First-principles data

| compound | symmetry | case | theory | remark | result |
|---|---|---|---|---|---|
| surface-hydroxylated anatase TiO2(001) (4.7 OH_t/nm²) | - | Al atom (in C2H6Al; bonded to 2 C, and to 2 O of the surface) of the adsorbed product of the step O-H* + AlMe3 → O-AlMe2* + CH4, at a coverage of 0.78/nm² | r²SCAN on r²SCAN+rVV10 geometries | the real surface's full reconstruction is left out; the product may have lower forms | ground-state partial charge on Al from Bader analysis 2.36 e; Al Bader charge (core-hole state, incl. hole charge) 2.57 e; core-hole-induced increase in the adsorbate's Bader electron count (overestimates CT) 0.26 |
| zinc-blende AlAs | F-43m | S on As's site, charge +1, atom: Al with 3 As at 2.44 Å and 1 S at 2.47 Å, 2.5 Å from the defect | DFT-r2SCAN | - | ground-state q_Bader(Al) 2.02 e; defect-induced change in the Bader charge on aluminum 0.03 e |
| AlN(10-10), with one NH2 on each top Al and one H on each top N | - | Al atom (in C2H8AlN2; bonded to N and C, and to 2 N of the surface) of the adsorbed product of the step N-AlEt2* + N2H4 → N-AlEt(NHNH2)* + C2H6 (earlier: AlEt3 monomer binds at N-H and loses Et as C2H6), coverage 1.08 per nm² | r²SCAN on r²SCAN+rVV10 geometries | the product may have lower forms | ground-state partial charge on Al from Bader analysis 2.37 e; Al Bader charge (core-hole state, incl. hole charge) 2.57 e; core-hole-induced increase in the adsorbate's Bader electron count (overestimates CT) 0.38 |
| an extra Al atom in densified amorphous SiO2 | - | charge 0, mean over cells | DFT-r2SCAN | the glass is a bond-switching model | atoms-in-molecules charge of Al at the migration TS 1.21 e; d_NN(Al) at the migration transition state 1.96 angstrom; elastic strain energy of the glass network at the migration transition state 4.90 eV |
| amorphous Al2O3 sandwiched between Mo(110) electrodes with 6.2 additional O atoms/nm² | - | Al atom (bonded to 4 O at 1.78 to 1.90 Å and 1 Mo at 3.14 Å; 2.2 Å from the defect's centre; 2.4 Å into the amorphous Al2O3 from the electrode's outer plane) at an O vacancy (1.2 Å outside the electrode's outer plane) in a stack | DFT-r2SCAN | one small model of the interface; the stack has a lower, rebuilt form | Bader partial charge q of aluminum (ground state) 2.41 e; number of electrons gained by the core-ionized atom in bands within ~1 eV of E_F 0.07 |
| amorphous Al2O3 with 7.2 OH per nm² | - | surface Al atom (bonded to 5 O, and to N of the adsorbate; 1.9 Å below the adsorbate-free surface's top heavy atom) beside intact adsorbed (3-aminopropyl)triethoxysilane, coverage 0.45 per nm² | r²SCAN on r²SCAN+rVV10 geometries | one small patch, and a learned potential made the glass; the surface is metastable, as it has a lower form | ground-state partial charge on Al from Bader analysis 2.51 e; Al Bader charge (core-hole state, incl. hole charge) 2.93 e |
| cubic Y2O3 | Ia-3 | Al on Y's site next to a vacancy of Y, charge -3, on the Y site with 6 O at 2.28 Å and the Y site with 6 O at 2.25 to 2.33 Å, atom: Al with 4 O at 1.77 to 1.87 Å, part of the defect | DFT-r2SCAN | - | ground-state q_Bader(Al) 2.47 e |